{"compound": "rutile SnO2", "space_group": "P42/mnm", "method": "PBEsol", "CBM effective mass [m_e]": 0.18, "lab value": "electron mass 0.3 m_e (density-of-states)"}
{"compound": "C2N2Se3", "space_group": "Pnma, orthorhombic", "method": "LDA", "CBM effective mass [m_e]": 0.65}
{"compound": "CsSrBi", "space_group": "P4/nmm", "method": "r2SCAN", "CBM effective mass [m_e]": 0.19}
{"compound": "C22H12O2", "space_group": "P1", "method": "r2SCAN+D3(BJ)", "CBM effective mass [m_e]": 1.67}
{"compound": "C8H32N4O16P4", "space_group": "I-4, tetragonal", "method": "PBEsol+D3", "CBM effective mass [m_e]": 1.05}
{"compound": "CH6N4O4", "space_group": "P21/c, monoclinic", "system": "at 2 gigapascals", "method": "PBEsol+D3", "remark": "doubtful", "CBM effective mass [m_e]": 3.88}
{"compound": "Lu3CuO6", "space_group": "P-1, triclinic", "system": "[010] axis strained uniaxially by -1.5%", "method": "r2SCAN", "CBM effective mass [m_e]": 1.65}
{"compound": "Ba2AlGaSn2H2", "space_group": "P3m1, trigonal", "system": "[0001] axis strained uniaxially by +0.75%", "method": "GLLB-SC", "CBM effective mass [m_e]": 0.06}
{"compound": "LiSnNO", "space_group": "Pmmn, orthorhombic", "system": "lattice fixed to that of LiTiNO", "method": "r2SCAN-L", "CBM effective mass [m_e]": 0.35}
{"compound": "AgAlO2", "space_group": "P63/mmc", "system": "+6.75% shear strain between [0001] and [11-20]", "method": "GLLB-SC", "CBM effective mass [m_e]": 0.52}
{"compound": "Sr3Bi2Se4Te2", "space_group": "R-3m, rhombohedral", "method": "HSE06+D3(BJ)", "CBM effective mass [m_e]": 0.19}
{"compound": "Pb4ZnS4Se", "space_group": "R3m", "method": "r2SCAN", "CBM effective mass [m_e]": 0.29}